Simulation summary

When a neutral Hf-on-In antisite (next to 4 Hf, 4 In and 4 Sc) in Sc2HfIn3 (space group P4/mmm) (24-atom cell, from the pure elements) is calculated with GGA-PBEsol, the formation enthalpy is 0.7 eV.
When the (11-20) Ni2AuSn4 surface (space group #166) (4.2 Å film) is calculated with HSEsol (remark: doubtful), the electronic density of states near the Fermi level (within about 0.2 eV) is 0.347 states/eV per atom.
When the (10-10) surface of FeCoSi (space group P-62m) (15.2 Å film) is calculated with GGA-PBEsol, the magnetic moment per atom is 0.9 μB per atom.
When LaPdGaN (space group #129) is calculated with HSE06, the electronic density of states near the Fermi level (within about 0.4 eV) is 0.279 states/eV per atom.
We ran r²SCAN on Cr2Pd2Ag3Au (space group #69) and found that its density ρ is 10.74 g/cc, its avg. NN distance r_NN is 2.809 angstrom, its unit cell dimension a is 7.872 angstrom, its length of lattice vector b is 8.020 angstrom, its unit cell dimension c is 8.202 angstrom and its mean bond length at the Au site for 12-fold coordination is 2.840 angstrom.
We ran mBEEF on the (010) surface of DyNbO4 (space group C2/c) (5.5 Å film) and found that its largest atomic spin magnetic moment is 4.639 Bohr magnetons.
When LaNi2Ga (space group #194) is calculated with PET-OMat-S (machine-learned potential) (remark: without LO-TO splitting), the highest Γ-point phonon frequency is 234 1/cm.
We ran GGA-PBEsol on a neutral missing Si atom in ytterbium rhodium silicide (space group #139) (25-atom cell, from the pure elements) and found that its formation enthalpy is 3.7 eV.
We ran GGA-PBEsol on Mo4Pd7Pt (space group #5) and found that its formation energy is -0.2 eV/atom.
When Co replacing Fe (next to 1 Al and 13 Fe) in Fe8Al (space group #139) (1 in 24) is calculated with r²SCAN, the unit cell dimension a is 8.556 angstrom, the unit cell dimension c is 2.913 angstrom, the doped-site bond distance d_avg, averaged over the 14 nearest neighbours is 2.643 angstrom and the change in average atomic volume is -0.295 %.
When HoTlS2 (space group #166) is calculated with HSE06 (remark: not the ground state), the magnetic moment per atom is 1.0 μB per atom.
We ran GGA-PBEsol on a neutral C interstitial in Pd2AuIn (space group P4/mmm) (32-atom cell) and found that its electronic density of states near the Fermi level (within about 0.4 eV) is 0.331 states/eV per atom.
We ran r²SCAN on a neutral missing S atom in barite (barium sulfate) (48-atom cell) and found that its total magnetic moment per cell is 6 Bohr magnetons and its largest atomic spin magnetic moment is 1.529 Bohr magnetons.
When a thin (100)-oriented layer of CaPdAuGa2 (about 8 Å thick (on the ordered crystal's own axes), with Cd for the outermost Au) is calculated with WC, the calculated E_g is 0.0 eV.
When a neutral Ga antisite on the In site (site 3 of 3) in In3Ga2Al3As8 (space group #8) (48-atom cell, from the pure elements) is calculated with r²SCAN, the formation enthalpy is -0.3 eV.
When Ag7In6 (space group R-3m) is calculated with MACE-MPA-0 (machine-learned potential), the lowest Γ-point phonon frequency excluding acoustic modes (imaginary reported as negative) is 20.57 1/cm.